{"compound": "In2BaSiSe6 (100)", "space_group": "I422", "system": "against: water", "method": "r2SCAN+rVV10", "semilocal ionization energy [eV]": 6.01, "E_vac − E_CBM (semilocal DFT) [eV]": 3.76}
{"compound": "half-Heusler SnPtTh (100)", "system": "atoms: as cut", "method": "r2SCAN+rVV10", "semilocal ionization energy [eV]": 4.46, "E_vac − E_CBM (semilocal DFT) [eV]": 3.60}
{"compound": "UPb2O5 (100)", "space_group": "C2/c", "system": "against: water", "method": "r2SCAN+rVV10", "semilocal ionization energy [eV]": 5.61, "E_vac − E_CBM (semilocal DFT) [eV]": 3.88}
{"compound": "Hf5O9S (100)", "space_group": "P2_1/c", "method": "DFT (r2SCAN)", "semilocal ionization energy [eV]": 7.11, "E_vac − E_CBM (semilocal DFT) [eV]": 4.44}
{"compound": "Th6Pr4H6Se15 (10-10)", "space_group": "P6_3/m", "method": "DFT (r2SCAN)", "remark": "4f levels left out", "semilocal ionization energy [eV]": 6.27, "E_vac − E_CBM (semilocal DFT) [eV]": 4.97}
{"compound": "La2Si2O7 (10-1)", "space_group": "P2_1/c", "system": "against: SiC", "method": "DFT (r2SCAN)", "semilocal ionization energy [eV]": 7.30, "E_vac − E_CBM (semilocal DFT) [eV]": 2.15}
{"compound": "Cs3Li2SiSe2", "space_group": "P-42m", "system": "(001) surface", "method": "r2SCAN+rVV10", "semilocal ionization energy [eV]": 1.51, "E_vac − E_CBM (semilocal DFT) [eV]": -0.17}
{"compound": "InTe (20-1)", "space_group": "C2/m", "system": "against: TiO2", "method": "r2SCAN+rVV10", "semilocal ionization energy [eV]": 5.00, "E_vac − E_CBM (semilocal DFT) [eV]": 4.01}
{"compound": "Rb2BaO2", "space_group": "R-3m", "system": "(0001) surface", "method": "r2SCAN+rVV10", "semilocal ionization energy [eV]": 1.20, "E_vac − E_CBM (semilocal DFT) [eV]": 0.03}
{"compound": "Cs2AgI3", "space_group": "Pnma", "system": "(013) surface, against: Si", "method": "r2SCAN+rVV10", "remark": "about 0.3 eV more on a face of like energy", "semilocal ionization energy [eV]": 5.26, "E_vac − E_CBM (semilocal DFT) [eV]": 2.10}
{"compound": "Al2SrBaGe2N6 (110)", "space_group": "Pmc2_1", "system": "against: GaN", "method": "DFT (r2SCAN)", "remark": "about 0.9 eV more on a face of like energy", "semilocal ionization energy [eV]": 2.66, "E_vac − E_CBM (semilocal DFT) [eV]": 0.08}
{"compound": "Al4LiFrSb2Te4 (001)", "space_group": "I-4m2", "method": "r2SCAN+rVV10", "semilocal ionization energy [eV]": 1.74, "E_vac − E_CBM (semilocal DFT) [eV]": 0.35}